First-principles data

Calculations on the (110) NbTa4W surface [P4/mmm] (6.9 Å thick film) with LDA yield a density of states within about 0.2 eV of the Fermi level of 1.067 states/eV per atom.

Calculations on Rb2Se5 [C2/m] with GGA-PBEsol yield a formation energy of -0.60 eV per atom.

Calculations on the (11-20) AlCoRh2 surface [P3m1] (4.0 Å thick film) with r²SCAN yield a net magnetic moment of 0.81 μB per atom.

With HSE, we obtain for silver on the copper site (Ag_Cu) (site 3 of 4) in Cu8Mg3Zn [Cm] (1-in-24 replacement) (remark: doubtful: it includes the strain energy of another functional's geometry) a substitution energy of 0.27 eV.

With LDA, we obtain for Al2Ga3NP4 [C2] (remark: doubtful: it includes the strain energy of another functional's geometry) a formation energy of -0.54 eV per atom.

With HSE, we obtain for the (11-20) surface of La2ZnVO6 [R-3] (11.1 Å film) an ionization potential of 5.66 eV.

With r²SCAN, we obtain for F substituting for O (next to 1 Rh) in Ba3CaRh2O9 [P-3m1] (1 in 18) a lattice constant a of 5.816 Å, a lattice constant c of 7.164 Å, a mean distance from the doped site to its nearest neighbour of 2.084 Å and a change in volume per atom of 0.417 %.

Calculations on lutetium on the strontium site (Lu_Sr) in MgSe2Sr [R-3m] (1-in-7 replacement) with r²SCAN yield a lattice constant a of 4.119 Å, a lattice constant c of 20.24 Å, a mean distance from the doped site to its 6 nearest neighbours of 2.881 Å and a change in volume per atom of -2.334 %.

Calculations on Cd2CuGaTe4 [I-42m] with HSE yield a lattice constant a of 6.284 Å, a lattice constant c of 12.70 Å, a density of 5.753 g/cm³, a mean distance to the nearest neighbour of 2.684 Å and a mean distance from Te to its 4 nearest neighbours of 2.733 Å.

With HSE, we obtain for selenium on the phosphorus site (Se_P) (site 1 of 2) in As3In6P2Sb [P1] (1-in-4 replacement) (remark: doubtful: it includes the strain energy of another functional's geometry) a substitution energy of -0.08 eV.

With GGA-PBEsol, we obtain for YRhAl4Ge2 [R-3m] (remark: without LO-TO splitting) a highest zone-center phonon frequency of 313 cm⁻¹.

Calculations on germanium on the aluminum site (Ge_Al) (next to 6 Al, 3 Co, 4 Ir and 1 Rh) in Al4CoIr2Rh [R-3m] (1-in-16 replacement) with HSE (remark: doubtful) yield a net spin moment of the cell of 5.392 μB.

Calculations on tungsten on the molybdenum site (W_Mo) (next to 2 Mo, 5 Se and 1 Te) in Mo2Se3Te [Pm] (1-in-8 replacement) with r²SCAN+D3(BJ) yield a substitution energy of 0.36 eV.

With GGA-PBEsol, we obtain for Pt2Te [P63/mmc] a density of states within about 0.4 eV of the Fermi level of 0.466 states/eV per atom.

With LDA, we obtain for a sheet of CaOBr [C2/m] (1 layer) (remark: doubtful: it includes the strain energy of another functional's geometry) a formation energy of -2.30 eV per atom.

Calculations on a neutral vacancy on the platinum sublattice (V_Pt) in BiLaPt [P6_3mc] (54-atom supercell) with BLYP (remark: doubtful) yield a density of states within about 0.4 eV of the Fermi level of 0.358 states/eV per atom.